DFT results

compound	space group	method	mean formation energy of a set of vacancies [eV]
Ag₂Pt₃	R-3m	DFT (r2SCAN)	1.04
Pt₃Sc₃Li₂	P6₃/mcm	DFT (r2SCAN)	1.41
SnCoMn₂	Imm2	DFT (r2SCAN)	0.50
Ni₄Sc₃Y	P2₁/m	DFT (r2SCAN)	1.17